At the r²SCAN+D3(BJ)-ATM level, the (0001) surface of Ti2Pd2Sn [R-3m] (9.5 Å film) shows a work function Φ of 3.73 eV. According to r²SCAN+SOC, the (100) facet of Pt₅Al [C2/m, #12] (22.9 Å film) has a work function Φ of 5.35 eV. At the hybrid DFT (HSE06) level, the (101) facet of BaAg₄Zn₄ [I4/m, #87] (8.1 Å film) shows a work function Φ of 3.46 eV. According to rev-vdW-DF2, the (11-20) surface of TiAuAl [P-6m2] (4.3 Å film) has a work function Φ of 4.80 eV. At the DFT-LDA level, a 2D sheet of CrGa₂S₄ [P3̄m1, #164] (1 layer) (remark: doubtful) shows a work function Φ of 3.83 eV. At the r²SCAN+D3(BJ) level, the (110) facet of TaIrGe [F4̄3m, #216] (6.3 Å film) shows a work function Φ of 4.44 eV. At the r²SCAN+rVV10 level, the (101) facet of CoAuSn₄ [P4/mmm, #123] (11.1 Å film) shows a work function Φ of 4.38 eV. At the MS1 level, the (110) facet of HfV₂WN₂ [P4mm, #99] (6.5 Å film) shows a work function Φ of 3.72 eV. At the optPBE-vdW level, the (010) surface of TiAg2Cu3Al4 [Cm] (4.1 Å film) shows a work function Φ of 4.49 eV. According to DFT (PBEsol), the (001) surface of TaRh [P2/m] (11.3 Å film) has a work function Φ of 4.56 eV. According to rVV10, a 2D sheet of Ni₅SnSe₂ [I4/mmm, #139] (1 layer) has a work function Φ of 4.84 eV. According to DFT (r2SCAN), the (001) facet of Au₂Cu [I4/mmm, #139] (11.4 Å film) (remark: doubtful) has a work function Φ of 4.97 eV. At the r²SCAN+rVV10 level, the (110) facet of V₄Fe₅Al [P4/mmm, #123] (4.0 Å film) (remark: doubtful) shows a work function Φ of 4.45 eV. According to HISS, the (010) facet of NiAu₅Cu₆ [Cmmm, #65] (11.7 Å film) has a work function Φ of 4.71 eV. At the DFT (r2SCAN) level, the (101̄0) facet of Y₆MnSn₂ [P6̄2m, #189] (7.0 Å film) shows a work function Φ of 3.07 eV. At the DFT (r2SCAN) level, the (100) facet of FeCo₅Zn₂ [I4/mmm, #139] (5.9 Å film) shows a work function Φ of 4.89 eV. At the DFT (r2SCAN) level, the (101̄0) facet of CrPdP [P6̄2m, #189] (21.9 Å film) shows a work function Φ of 4.36 eV. According to r²SCAN+SOC, the (010) facet of Ti₄W [P2₁/m, #11] (4.6 Å film) has a work function Φ of 4.36 eV. At the SOGGA level, the (101) surface of MgSc4Al5 [P4/mmm] (12.5 Å film) shows a work function Φ of 3.63 eV. At the DFT (r2SCAN) level, the (001) facet of HfB₁₂ [Fm3̄m, #225] (11.0 Å film) shows a work function Φ of 5.31 eV. According to DFT (PBEsol), the (001) facet of Co₅Pd₂ [C2/m, #12] (15.1 Å film) has a work function Φ of 4.78 eV. According to optPBE-vdW, a (100) film of Ba2TaAs3 (about 13 Å thick (on the ordered crystal's own axes), with Bi for the outermost As) has a work function Φ of 2.92 eV. According to hybrid DFT (HSE06), a neutral titanium monovacancy (VTi) in a sheet of Ti₂MnTe₆ (27-atom cell) has a work function Φ of 4.93 eV. At the WC level, the (001) facet of PoSe₃ [Im3̄m, #229] (8.8 Å film) shows a work function Φ of 4.43 eV.